Simulation summary

PET-OMat-S (machine-learned potential) run on In5Ga2Te5Se2 (space group P1), neutral Se vacancy (next to 6 In), 42-atom cell, from the pure elements finished: E_f = 1.50 eV
PBEsol run on In2Ga2PAs3 (space group Fmm2), neutral gallium vacancy (V_Ga), 32-atom simulation cell finished: calculated gap between the highest occupied and lowest unoccupied levels = 0.000 eV